First-principles data

At the PBEsol level, silver on the copper site in tetragonal PtCuAl₄ intermetallic in P4/mmm (substituted fraction x = 1/4) shows a mean density of states in a window of roughly ±0.4 eV centred on E_F of 0.346 states/eV per atom.

At the vdW-DF-cx level, silicon on the indium site (next to 3 P and 1 Sb) in rhombohedral ordered InP₀.₂₅As₀.₂₅Sb₀.₅ in R3m (doped with 25% silicon and biaxially strained by -0.5% in the (0001) plane) (remark: doubtful) shows a mean density of states in a window of roughly ±0.4 eV centred on E_F of 0.202 states/eV per atom.

At the PBE level, chlorine on the boron site (site 1 of 2) in orthorhombic ordered Ta₀.₅Nb₀.₅B in Amm2 (12.5% Cl doping) shows a mean density of states in a window of roughly ±0.4 eV centred on E_F of 0.389 states/eV per atom.

At the r²SCAN level, niobium on the zirconium site in cubic Laves phase ZrCo₂ (12.5% Nb doping) shows a mean density of states in a window of roughly ±0.4 eV centred on E_F of 1.216 states/eV per atom.

At the optB88-vdW level, HfTa4C5 in R-3m shows a mean density of states in a window of roughly ±0.4 eV centred on E_F of 0.285 states/eV per atom.

At the optB88-vdW level, a neutral vacant molybdenum site in orthorhombic ordered W₀.₅Mo₀.₅N in Pmc2₁ (32-atom simulation cell) shows a mean density of states in a window of roughly ±0.4 eV centred on E_F of 0.385 states/eV per atom.

At the PBEsol level, carbon on the phosphorus site (5-fold site) in monoclinic Sn₃N₂P₂ in P2₁/m (substituted fraction x = 1/8) (remark: doubtful) shows a mean density of states in a window of roughly ±0.4 eV centred on E_F of 0.132 states/eV per atom.

According to PBEsol, tetragonal TiAu₄ intermetallic in I4/m (remark: doubtful) has a mean density of states in a window of roughly ±0.4 eV centred on E_F of 0.494 states/eV per atom.

According to r²SCAN, a free-standing 2D crystal of TaSn₂S₃Se₃ has a mean density of states in a window of roughly ±0.4 eV centred on E_F of 0.224 states/eV per atom.

At the LDA level, vanadium on the tantalum site in trigonal TaWS₃Se in P3m1 (substituted fraction x = 1/4) shows a mean density of states in a window of roughly ±0.4 eV centred on E_F of 0.367 states/eV per atom, a M_tot per cell of 0.001 μ_B and a max. atomic spin moment m_s of 0.001 μ_B.

According to PBE, a substitutional zinc atom in fcc Cu (substituted fraction x = 1/27) (remark: doubtful) has a mean density of states in a window of roughly ±0.4 eV centred on E_F of 0.278 states/eV per atom.

At the rev-vdW-DF2 level, boron on the carbon site in tetragonal Hf₂CN in P4/mmm (25% B doping) shows a mean density of states in a window of roughly ±0.4 eV centred on E_F of 0.225 states/eV per atom.

At the LDA level, manganese on the tungsten site in orthorhombic WRe intermetallic in Cmmm (12.5% Mn doping) shows a mean density of states in a window of roughly ±0.4 eV centred on E_F of 0.862 states/eV per atom, a spin polarization P close to the Fermi level of 5.54 %, a M_tot per cell of 2.433 μ_B and a max. atomic spin moment m_s of 2.323 μ_B.

At the GFN1-xTB (tight binding) level, orthorhombic zirconium molybdenum titanium sulfide (ZrMoTi₆S₁₆) in Immm (remark: doubtful: it relaxed to a cell whose proportions differ from the given one's by over 8%) shows a mean density of states in a window of roughly ±0.4 eV centred on E_F of 0.629 states/eV per atom and an alloy formation enthalpy from the Cmmm parent compounds ZrTi₃S₈ and MoTi₃S₈ of -5.768 meV/atom.

According to PBEsol, a neutral titanium-on-zirconium antisite in rhombohedral ordered Zr₀.₅Ti₀.₅N in R3̄m (28-atom simulation cell) has a mean density of states in a window of roughly ±0.4 eV centred on E_F of 0.406 states/eV per atom.

At the PBE level, a neutral vacant titanium site in monoclinic ordered TiSi₀.₅Ge₀.₅ in C2/m (32-atom simulation cell) shows a mean density of states in a window of roughly ±0.4 eV centred on E_F of 0.643 states/eV per atom.